LaPtCuSn2 in P21/m / r2SCAN / partial DOS of La 5d states at EF per eV and La atom 0.64 / partial DOS of La 4f states at EF per eV and La atom 0.12 / partial DOS of Pt 5d states at EF per eV and Pt atom 0.21 / partial DOS of Cu 3d states at EF per eV and Cu atom 0.10 / partial DOS of Sn 5s states at EF per eV and Sn atom 0.046 / partial DOS of Sn 5p states at EF per eV and Sn atom 0.36
ordered ScGe0.5Si0.5 in P21/m / r2SCAN / partial DOS of Sc 3d states at EF per eV and Sc atom 0.71 / partial DOS of Ge 4s states at EF per eV and Ge atom 0.005 / partial DOS of Ge 4p states at EF per eV and Ge atom 0.16 / partial DOS of Si 3p states at EF per eV and Si atom 0.16
ErReB4 in Pbam / r2SCAN / partial DOS of Er 5d states at EF per eV and Er atom 0.25 / partial DOS of Re 5d states at EF per eV and Re atom 0.88 / partial DOS of B 2p states at EF per eV and B atom 0.084
La8Co2C in C2/m / r2SCAN / partial DOS of La 5d states at EF per eV and La atom 0.77 / partial DOS of La 4f states at EF per eV and La atom 0.077 / partial DOS of Co 3d states at EF per eV and Co atom 0.47 / partial DOS of C 2p states at EF per eV and C atom 0.17
CoSn3Te in P21 / r2SCAN+rVV10 / partial DOS of Co 3d states at EF per eV and Co atom 0.68 / partial DOS of Sn 5s states at EF per eV and Sn atom 0.049 / partial DOS of Sn 5p states at EF per eV and Sn atom 0.33 / partial DOS of Te 5s states at EF per eV and Te atom 0.018 / partial DOS of Te 5p states at EF per eV and Te atom 0.18
Y3Pd3Al8 in Immm / r2SCAN / partial DOS of Y 4d states at EF per eV and Y atom 0.68 / partial DOS of Pd 4d states at EF per eV and Pd atom 0.15 / partial DOS of Al 3p states at EF per eV and Al atom 0.22
ZrPdCu in I4mm / r2SCAN / partial DOS of Zr 4d states at EF per eV and Zr atom 0.76 / partial DOS of Pd 4d states at EF per eV and Pd atom 0.14 / partial DOS of Cu 3d states at EF per eV and Cu atom 0.054
Nb2IrSi2 in P4/mbm / r2SCAN / partial DOS of Nb 4d states at EF per eV and Nb atom 1.65 / partial DOS of Ir 5d states at EF per eV and Ir atom 0.70 / partial DOS of Si 3p states at EF per eV and Si atom 0.11
Sr2Ni2Zn in R-3m / r2SCAN+rVV10 / partial DOS of Sr 4d states at EF per eV and Sr atom 0.69 / partial DOS of Ni 3d states at EF per eV and Ni atom 0.61 / partial DOS of Zn 3d states at EF per eV and Zn atom 0.023
Ca3Cd2Ga in P-3m1 / r2SCAN / partial DOS of Ca 3d states at EF per eV and Ca atom 0.50 / partial DOS of Cd 4d states at EF per eV and Cd atom 0.006 / partial DOS of Ga 4s states at EF per eV and Ga atom 0.030 / partial DOS of Ga 4p states at EF per eV and Ga atom 0.39
MgIr3Al2 in P4/mmm / r2SCAN / partial DOS of Ir 5d states at EF per eV and Ir atom 0.19 / partial DOS of Al 3p states at EF per eV and Al atom 0.091
CaPdCu4 in F-43m / r2SCAN / partial DOS of Ca 3d states at EF per eV and Ca atom 0.21 / partial DOS of Pd 4d states at EF per eV and Pd atom 0.15 / partial DOS of Cu 3d states at EF per eV and Cu atom 0.068
TiMn2Rh3 in Cmmm / r2SCAN / partial DOS of Ti 3d states at EF per eV and Ti atom 0.26 / partial DOS of Mn 3d states at EF per eV and Mn atom 0.12 / partial DOS of Rh 4d states at EF per eV and Rh atom 0.13
La3Ni8Cu in R3m / r2SCAN / partial DOS of La 5d states at EF per eV and La atom 0.30 / partial DOS of La 4f states at EF per eV and La atom 0.034 / partial DOS of Ni 3d states at EF per eV and Ni atom 0.54 / partial DOS of Cu 3d states at EF per eV and Cu atom 0.043
Ca2Zn3Al5 in P-4m2 / r2SCAN / partial DOS of Ca 3d states at EF per eV and Ca atom 0.30 / partial DOS of Zn 3d states at EF per eV and Zn atom 0.008 / partial DOS of Al 3p states at EF per eV and Al atom 0.26
Ta4W in I4/m / r2SCAN / partial DOS of Ta 5d states at EF per eV and Ta atom 0.93 / partial DOS of W 5d states at EF per eV and W atom 0.52